First-principles data

Calculations on La on Hf's site next to W on Hf's site in monoclinic HfO2 [P21/c] (charge -2, spin 3/2, about C1 symmetry, nucleus: Hf with 7 O at 2.03 to 2.27 Å, 3.35 Å from the atom with the most spin) with DD-PBE0 on HSE06 geometries yield an atomic spin population (Voronoi partitioning) of 0.011 electrons.